Task: estimate the transition-state theory on optB88-vdW//r2SCAN+rVV10 result for the reaction [CH3O3S]* + HfCp(NMe2)3 → NMe2* + [CH3O3S]Hf(C5H5)(NMe2)2 (HfCp(NMe2)3 = (cyclopentadienyl)tris(dimethylamido)hafnium) at a full inhibitor layer of methanesulfonic acid (bound by MeSO3H → CH3SO3* + ½ H2; 5.4 per nm²) on bare copper(111) (surface cell area 1.48 nm², p = 10 Pa) (remark: not checked against measurements; a surface atom is drawn up, over an unknown barrier; an inhibitor lifts off the surface, over an unknown barrier; from a constrained structure, not a true saddle; the reference layer relaxed to a lower form; with estimated vibrations).
Answer: log10 of the net rate per site in s⁻¹, ignoring competing reactions (150 °C) -11.8, log10 of the net rate per site in s⁻¹, ignoring competing reactions (250 °C) -10.1 and log10 of the net rate per site in s⁻¹, ignoring competing reactions (350 °C) -8.8

Task: estimate the GGA-PBEsol result for vacancy-assisted diffusion of substitutional tantalum on aluminum sites in face-centered cubic aluminium (path: the lowest for long-range travel) (remark: this method missed its lab check).
Answer: migration barrier at a hydrostatic volume change of -1.5% 2.147 eV, migration barrier at a hydrostatic volume change of +1.5% 2.133 eV, migration barrier at -2% biaxial strain in the (111) plane in the most favourable orientation 2.096 eV, migration barrier at +2% biaxial strain in the (111) plane in the most favourable orientation 2.095 eV, migration barrier at -1% strain under uniaxial stress along [100] in the most favourable orientation 2.112 eV and migration barrier at +1% strain under uniaxial stress along [100] in the most favourable orientation 2.059 eV

Q: What does HSE06 on r2SCAN geometries give for a Zn atom (bonded to 4 O; 3.36 Å from the defect) at an O vacancy (charge +2; the missing O was bonded to 2 In and 2 Zn; nearest metals Zn at 2.0 Å, Zn at 2.4 Å, In at 2.4 Å, In at 2.7 Å and Zn at 3.0 Å) in a-In–Ga–Zn–O with cation ratio In:Ga:Zn = 5:1:6 (remark: such values missed their lab check; a learned potential made the glass)?
A: The quadrupole coupling C_Q of ⁶⁷Zn is 22.3 MHz.

Q: What does r2SCAN meta-GGA give for Ag substituting for Al at the Σ3 (112)[11̄0] symmetric tilt grain boundary in NiAl with the CsCl structure (most stable site, solute coverage of 1 atom per 0.80 nm²)?
A: The shortest Ag-Al distance from the solute is 2.50 Å, the shortest Ag-Ni distance from the solute is 2.57 Å, the Bader charge of the Ag solute is -0.63 e and the Voronoi volume of the Ag solute is 13.2 Å³.

Q: What does LAK with a full core hole on r2SCAN geometries give for an O atom (neighbours Zn at 1.93 Å (which has 4 O), In at 2.09 Å (4 O), In at 2.29 Å (5 O), Zn at 2.42 Å (5 O); 2.71 Å from the defect) at an O vacancy (charge +2; the missing O was bonded to 2 In and 1 Ga; nearest metals In at 2.2 Å, Ga at 2.7 Å, Zn at 2.7 Å, In at 2.7 Å and Zn at 3.0 Å) in a-In–Ga–Zn–O with cation ratio In:Ga:Zn = 2:1:1 (remark: such values missed their lab check; a learned potential made the glass)?
A: The shift of the onset of the O K-edge absorption (relative to the same atom without the defect) is -1.23 eV and the shift of the centroid of the O K-edge absorption (relative to the same atom without the defect) is 0.01 eV.

Task: estimate the ωB97X-D3(BJ) result for gaseous CdCl2⁻ (doublet, anion of: cadmium dichloride).
Answer: zero-point energy 0.035 eV

Q: What does transition-state theory on RPBE//r2SCAN+rVV10 give for the reaction O-H* + O-SiHCl2* → (O)2SiHCl* + HCl (later ligand exchange; following O-H* + SiHCl3 → O-SiHCl2* + HCl; the grafted Si is bonded to one O of the surface) on hydroxylated α-Al₂O₃(0001) with 15.3 bridging OH/nm² (surface cell area 1.37 nm²) (remark: r2SCAN+rVV10 missed its lab check on barriers; the products lie above the transition state)?
A: The log10 of the rate constant of crossing the barrier in s⁻¹ (100 °C) is 5.6, the log10 of the rate constant of crossing the barrier in s⁻¹ (200 °C) is 7.0, the log10 of the rate constant of crossing the barrier in s⁻¹ (300 °C) is 7.9 and the log10 of the rate constant of crossing the barrier in s⁻¹ (400 °C) is 8.6.

Task: estimate the ωB97X-D3(BJ) result for gaseous V(NMe2)4 (name: tetrakis(dimethylamido)vanadium).
Answer: V-N distance (center to ligand) 1.853 Å, smallest N-V-N angle 109 degrees and largest N-V-N angle 110 degrees